Computed values

We ran GW (G0W0 from r2SCAN) on the neutral iodine self-interstitial (I_i) in AgTlI2 in I4/mcm (32-atom supercell) and found that its calculated maximum bandgap in the neighbourhood of the Fermi energy is 1.296 eV and its calculated E_LUMO − E_HOMO is 1.296 eV.

We ran SevenNet-0 (machine-learned potential) on Cu2CoIrS4 in Pm and found that its arithmetic mean of the Voigt and Reuss shear moduli is 19.34 GPa, its isotropic Young's modulus in the Voigt–Reuss–Hill (VRH) scheme is 54.28 GPa, its frequency of the highest optical mode at Γ in the computed cell is 364.6 cm^-1, its formation energy referenced to the P21/m phases of CuIrS2 and CuCoS2 is 9.986 meV/atom, its Poisson's ratio (Voigt–Reuss–Hill average) is 0.403 and its longitudinal sound speed in the polycrystalline material is 4.460 km s⁻¹.